r2SCAN+U shifted to the HSE06 gap run on MnSb₄O₁₂ [P1, no. 1] finished: direct absorption edge (α = 1 μm⁻¹) = 3.18 eV, computed excess of the optical onset over the energy gap = 0.20 eV, direct absorption edge (α = 10 μm⁻¹) = 3.96 eV, absorption coefficient at 589 nm from direct transitions = 0.00 per μm, limiting efficiency of a 0.5-micrometre-thick solar cell based on the direct absorption spectrum = 3.0 %
r²SCAN run on InAuBa₂ [P4/mmm, no. 123] finished: average volume per atom = 35.1 A^3/atom
r2SCAN+U run on Nb₂NiO₆ [P1, no. 1] finished: shear modulus of elasticity = 75.4 GPa, modulus of elasticity = 196 GPa, Poisson coefficient = 0.30, theoretical density = 5.53 g/cm³, bulk modulus = 159 GPa, AU = 0.84
r²SCAN run on TaBiSrO₆ [P3̄1c, no. 163] finished: effective mass of conduction electrons within the a–b plane = 0.47 m_0, electron effective mass along the c axis = 8.6 m_0
HSE run on MgGe2Se3 [Immm] finished: computed lowest direct bandgap = 1.08 eV, computed Eg (with SOC) = 0.89 eV
r²SCAN run on Cd₂BaLi₂Ge₂ [R3̄m, no. 166] finished: shear modulus of elasticity = 28.8 GPa, modulus of elasticity = 70.1 GPa, Poisson coefficient = 0.21, theoretical density = 5.40 g/cm³, bulk modulus = 40.0 GPa, AU = 0.93
r2SCAN+rVV10 run on IrPbLi₂Br₈ [P2/m, no. 10] finished: average volume per atom = 26.6 A^3/atom
r²SCAN run on TlMnSe₂O₈ [C2/m, no. 12] finished: magnetic moment per atom = 0.00 μB per atom
r2SCAN+rVV10 run on PdAgSbTe₃ [Pnma, no. 62] finished: bulk resistivity times mean free path along the axis where the product is largest = 134 ×10⁻¹⁶ Ω m²
r2SCAN+rVV10 run on AgLa₂Sb₄ [P4̄m2, no. 115] finished: imaginary part of the dielectric constant due to interband transitions at 3 eV = 13, imaginary part of the dielectric constant due to interband transitions at 5 eV = 8.0
r²SCAN run on Ga₆CuPd [C2/m, no. 12] finished: distance between the nearest copper and gallium atoms = 2.53 Å, shortest Ga–Ga distance = 2.53 Å, distance between the nearest palladium and gallium atoms = 2.54 Å
r2SCAN+rVV10 shifted to the HSE06 gap run on Cs₆SI₂Br₂ [C2/m, no. 12] finished: computed excess of the optical onset over the energy gap = 0.08 eV, direct absorption edge (α = 10 μm⁻¹) = 4.33 eV, absorption coefficient at 589 nm from direct transitions = 0.00 per μm, limiting efficiency of a 0.5-micrometre-thick solar cell based on the direct absorption spectrum = 6.0 %